{"compound": "La3Fe2Sn4", "space_group": "C2/m, no. 12", "method": "r²SCAN", "elastic constant (C44) [GPa]": 33.8, "elastic constant (C55) [GPa]": 23.6, "elastic constant (C66) [GPa]": 50.3, "elastic constant (C15) [GPa]": 9.2, "elastic constant (C25) [GPa]": 5.2, "elastic constant (C35) [GPa]": -5.7}
{"compound": "CaY2O2", "space_group": "I4/mmm, no. 139", "method": "r²SCAN+rVV10", "elastic constant (C11) [GPa]": 108, "elastic constant (C12) [GPa]": 24.5, "elastic constant (C13) [GPa]": 20.0, "elastic constant (C33) [GPa]": 63.0, "elastic constant (C44) [GPa]": 13.2, "elastic constant (C66) [GPa]": 49.0}
{"compound": "CuGa5Te8", "space_group": "C2, no. 5", "method": "r²SCAN+rVV10", "elastic constant (C44) [GPa]": 30.8, "elastic constant (C55) [GPa]": 14.9, "elastic constant (C66) [GPa]": 30.7, "elastic constant (C15) [GPa]": -0.1, "elastic constant (C25) [GPa]": 0.0, "elastic constant (C35) [GPa]": 0.0}
{"compound": "AgIn5Te8", "space_group": "C2, no. 5", "method": "r²SCAN+rVV10", "elastic constant (C44) [GPa]": 20.2, "elastic constant (C55) [GPa]": 8.7, "elastic constant (C66) [GPa]": 20.7, "elastic constant (C15) [GPa]": 0.1, "elastic constant (C25) [GPa]": 0.1, "elastic constant (C35) [GPa]": -0.2}
{"compound": "Np2O5", "space_group": "C2/c", "method": "r²SCAN", "elastic constant (C44) [GPa]": 56.8, "elastic constant (C55) [GPa]": 90.8, "elastic constant (C66) [GPa]": 27.2, "elastic constant (C15) [GPa]": 75.7, "elastic constant (C25) [GPa]": -45.0, "elastic constant (C35) [GPa]": -37.6}
{"compound": "Zr6Al7", "space_group": "R-3m, no. 166", "method": "r²SCAN", "elastic constant (C11) [GPa]": 240, "elastic constant (C12) [GPa]": 44.4, "elastic constant (C13) [GPa]": 63.3, "elastic constant (C33) [GPa]": 218, "elastic constant (C44) [GPa]": 89.1, "elastic constant (C14) [GPa]": -3.2}
{"compound": "K2(H6TeO6)(SeO4) (potassium selenate tellurate)", "space_group": "C2/c, no. 15", "method": "r²SCAN", "elastic constant (C11) [GPa]": 52.5, "elastic constant (C12) [GPa]": 14.8, "elastic constant (C13) [GPa]": 22.4, "elastic constant (C22) [GPa]": 41.5, "elastic constant (C23) [GPa]": 20.5, "elastic constant (C33) [GPa]": 33.9}
{"compound": "SrCoF4", "space_group": "I4_1/a, no. 88", "method": "r²SCAN+U", "remark": "elastically unstable", "elastic constant (C11) [GPa]": 93.4, "elastic constant (C12) [GPa]": 60.5, "elastic constant (C13) [GPa]": 34.8, "elastic constant (C33) [GPa]": 83.6, "elastic constant (C44) [GPa]": 16.2, "elastic constant (C66) [GPa]": -22.0}